Computed values

## Ta2WTe3S3 (Cm)
SG4 results
remark: doubtful: it includes the strain energy of another functional's geometry
energy of mixing from Ta2WTe6 and Ta2WS6 in the C2/m structure: 0.029 meV/atom